Calculated properties

compound & space group & functional & calculated bandgap energy [eV] \\
\hline
AlMo3N5 & C2/m & r2SCAN meta-GGA & 0.00 \\
MgIn2Ga & P4/mmm & r2SCAN meta-GGA & 0.00 \\
ZrSb & Fm-3m & r2SCAN+rVV10 & 0.00 \\
MoO & R-3m & r2SCAN meta-GGA & 0.00 \\